Simulation summary

PET-OMat-S (machine-learned potential) predicts that CoAl2Si2 (space group C2/m, #12) has a ΔE_f of -0.27 eV per atom.